Calculations on the oxidative addition RhCl(CO)(g) + CH3CH2I(g) → Rh(C2H5)ClI(CO)(g) with transition-state theory with Eckart tunneling on ωB97M-V//ωB97X-D3(BJ) (remark: this method missed its lab check on rates; needs a change of spin, so may be far slower; overstated, as the saddle lies below the reactants; may be far slower at low pressure; backside and radical paths weren't searched) yield a base-10 logarithm of the bimolecular rate constant in cm³ molecule⁻¹ s⁻¹ for the singlet path at 100 °C in the high-pressure limit of -12.7, a base-10 logarithm of the bimolecular rate constant in cm³ molecule⁻¹ s⁻¹ for the singlet path at 200 °C in the high-pressure limit of -13.2, a base-10 logarithm of the bimolecular rate constant in cm³ molecule⁻¹ s⁻¹ for the singlet path at 300 °C in the high-pressure limit of -13.4 and a base-10 logarithm of the bimolecular rate constant in cm³ molecule⁻¹ s⁻¹ for the singlet path at 400 °C in the high-pressure limit of -13.6.